DFT results

La$_2$Pt$_9$Al (Cmmm) | DFT (r2SCAN) | small-sphere absorption in water over the 400–700 nm range 14 μm²/μm³ | small-sphere absorption in water over the 700–1350 nm range 3.9 μm²/μm³
BaCaN (P3m1) | r2SCAN+rVV10 | bare Drude plasma energy 2.54 eV | minimum unscreened plasma energy over polarizations 0.99 eV | lowest volume plasmon energy E$_p$ 8.31 eV | interband absorption edge 0.81 eV | solar absorptivity of the opaque material 73 % | visible light transmittance of a 10 nm film 63 %
CaSnO$_3$ (P2$_1$/c) | DFT (r2SCAN) | electron effective mass m* 0.39 m0
BaY$_4$Au$_5$ (P4/mmm) | DFT (r2SCAN) | electronic DOS at the Fermi energy 0.61 per eV per atom
ZrCuAl$_5$ (P4/mmm) | DFT (r2SCAN) | heat of formation -0.30 eV atom⁻¹
V$_2$WGe$_6$ (C222) | DFT (r2SCAN) | heat of formation -0.04 eV atom⁻¹
Sc5CoZn4 (P4/mmm) | DFT (r2SCAN) | small-sphere absorption in water over the 400–700 nm range 16 μm²/μm³ | small-sphere absorption in water over the 700–1350 nm range 8.9 μm²/μm³
AuSCl$_5$ (P2$_1$/c) | r2SCAN+rVV10 shifted to the HSE06 gap | static refractive index n(0) 2.14 | high-frequency relative permittivity 4.58 | refractive index n (λ = 589 nm) 2.30 | Δn(λ → ∞) 0.318 | birefringence at 589 nm 0.460 | Abbe's number 7.5
Ag$_{12}$Te$_6$Se (R$\bar{3}$) | DFT (r2SCAN) | plasma frequency ω$_p$ 1.95 eV | rms band velocity at the Fermi level 2.74 ×10⁵ m/s | ρ·λ 38.1 ×10⁻¹⁶ Ω m² | min. plasma freq. 1.52 eV | largest principal value of ω$_p$ 2.13 eV | product of bulk resistivity and mean free path (ρ$_{0λ}$) along the optimal axis 32.8 ×10⁻¹⁶ Ω m²
orthorhombic BaI$_2$ | r2SCAN+rVV10 | hull distance 0.0 meV atom⁻¹ | cohesive energy (E$_{coh}$) 3.81 eV atom⁻¹ | mass density 5.19 g/cm^3 | formation enthalpy with spin-orbit coupling -2.079 eV atom⁻¹; vs lab value: cohesive energy = 244.8 kcal/mol (298 K), density = 5.15 g/cm³ (C23), formation enthalpy = -602 kJ/mol (298 K)
Mg5Rh2Ag (Pbam) | DFT (r2SCAN) | bare Drude plasma energy 4.39 eV | minimum unscreened plasma energy over polarizations 3.98 eV | lowest volume plasmon energy E$_p$ 12.82 eV | negative of the ratio of the real to the imaginary part of the permittivity at 633 nm 0.23 | solar absorptivity of the opaque material 35 % | visible light transmittance of a 10 nm film 31 %
Li$_2$NbO$_3$ (C2/m) | r2SCAN shifted to the HSE06 gap | n(589 nm) at 30° from c 2.12 | index of refraction at 589 nm along a principal axis tilted 13° from a 2.60 | refractive index at 589 nm for light polarized along b 3.75
Y$_3$CS$_2$ (Immm) | DFT (r2SCAN) | bare Drude plasma energy 4.29 eV | minimum unscreened plasma energy over polarizations 4.02 eV | lowest volume plasmon energy E$_p$ 1.50 eV | spectral width of the transmission window above the plasmon 0.08 eV | solar absorptivity of the opaque material 58 % | visible light transmittance of a 10 nm film 61 %
HfVP (Pnma) | DFT (r2SCAN) | imaginary part of the interband dielectric function at 3 eV 16 | imaginary part of the interband dielectric function at 5 eV 9.9
C$_{10}$H$_{20}$Cl$_2$N$_4$Pd (P2$_1$/c) | r2SCAN+rVV10 | heat of formation -0.20 eV atom⁻¹
Cr3Pd12Al (P4/mmm) | DFT (r2SCAN) | volume per atom 14.7 Å^3/atom
BiAlSeCl4 (I-4) | r2SCAN+rVV10 | band gap pressure coefficient 9.7 meV/GPa | computed band gap volume deformation potential -0.17 eV | computed hydrostatic deformation potential of the lowest direct gap (dE/d ln V) 0.24 eV | bulk modulus of elasticity 18.0 GPa
La5PTe4 (I4/mmm) | r2SCAN+rVV10 | (ρλ)_max (worst transport axis) 37.6 ×10⁻¹⁶ Ω m²
Pt2Au7 (P-62m) | DFT (r2SCAN) | number of electrons in occupied 5d states per Pt atom 9.2 | occupied Pt 5d band center relative to the Fermi level -2.39 eV | number of electrons in occupied 5d states per Au atom 9.7 | occupied Au 5d band center relative to the Fermi level -4.19 eV
LaAu$_2$ (P6/mmm) | DFT (r2SCAN) | V$_{zz}$(La) 3.09 ×10²¹ V/m² | electric field gradient asymmetry η at the lanthanum nucleus 0.00 | La quadrupolar coupling magnitude 15.4 MHz | La NQR frequency ν$_{NQR}$ (highest line) 3.30 MHz
WO(PO4) (Pna21) | r2SCAN+U | avg. Bader charge (W) 3.03 e | avg. Bader charge (P) 3.94 e | avg. Bader charge (O) -1.39 e
NbMnNiPt (Pmmm) | DFT (r2SCAN) | number of electrons in occupied 4d states per Nb atom 4.3 | occupied Nb 4d band center relative to the Fermi level -3.16 eV | number of electrons in occupied 3d states per Mn atom 5.7 | occupied Mn 3d band center relative to the Fermi level -2.66 eV | number of electrons in occupied 3d states per Ni atom 8.8 | occupied Ni 3d band center relative to the Fermi level -2.18 eV
NaMg$_2$(SO$_3$)$_2$(OH)·H$_2$O (P$\bar{1}$) | r2SCAN+rVV10 | B$_0$ 51 GPa
LaPdSn$_2$ (P2$_1$/m) | DFT (r2SCAN) | real part of the dielectric function at 633 nm 1.4 | imaginary part of the dielectric function at 633 nm 18